DFT results

| formula | system | theory | remark | result |
|---|---|---|---|---|
| the gas-phase dissociative ionization e⁻ + IrF(CO)2 → IrF(CO) + CO⁺ + 2 e⁻ | - | PBE0-D3(BJ)//ωB97X-D3(BJ) | not checked against measurements; includes a large, rough spin-orbit shift | thermochemical threshold energy at 0 K 16.65 eV |
| low quartz (silica) | Mg_Si–Mg_Si pair, charge -2 | r²SCAN | such values missed their lab check | initial-state O 1s binding-energy shift from the perfect crystal (one atom 1.3 Å from the defect's centre) -1.19 eV; initial-state O 1s binding-energy shift from the perfect crystal (one atom 1.9 Å from the defect's centre) -0.45 eV; initial-state O 1s binding-energy shift from the perfect crystal (one atom 2.0 Å from the defect's centre) -2.65 eV; initial-state O 1s binding-energy shift from the perfect crystal (one atom 2.3 Å from the defect's centre) -3.86 eV; initial-state O 1s binding-energy shift from the perfect crystal (one atom 2.6 Å from the defect's centre) -3.65 eV; initial-state O 1s binding-energy shift from the perfect crystal (one atom 3.2 Å from the defect's centre) -3.56 eV |
| P-doped silica glass (PSG, atomic P/Si = 1/8, Si32P4O74 supercell) | reaction Si-O + HCl → Si-Cl + H-O of one molecule with one Si-O bond, at one 1.62 Å bond picked as typical, with the attacked Si bonded to 4 O, and the leaving O to 2 Si at an angle of 141° to the bond | transition-state theory on r²SCAN+rVV10 | not checked against measurements; the glass is a bond-switching model; other bonds change too; the highest of 2 saddles; rough, as the saddle's unstable mode wasn't resolved; no tunnelling or back reaction | log10 of the prefactor in s⁻¹ (including the zero-point term, 25 °C) 12.4; log10 of the rate constant in s⁻¹ (once the molecule is beside the bond, 400 °C) 1.7; log10 of the rate per bond in s⁻¹ (in equilibrium with the gas at 1 bar, 400 °C) -7.1; log10 of the prefactor in s⁻¹ (including the zero-point term, 400 °C) 12.6; log10 of the rate constant in s⁻¹ (once the molecule is beside the bond, 900 °C) 6.4; log10 of the rate per bond in s⁻¹ (in equilibrium with the gas at 1 bar, 900 °C) -1.9 |
| c-silicon | point defect Fe_Si, charge +1, spin 3/2, about Cs symmetry, nucleus: Si with 4 Si at 2.35 to 2.38 Å, 3.92 Å from the atom with the most spin | DD-PBE0 on HSE06 geometries | not fully relaxed; may be spin-contaminated; not a gapped ground state in this method; sensitive to the k-mesh; the isotropic part lacks core polarization | isotropic ²⁹Si hyperfine coupling a -6.49 MHz; axial ²⁹Si hyperfine coupling b (A∥ = a + 2b) -0.81 MHz |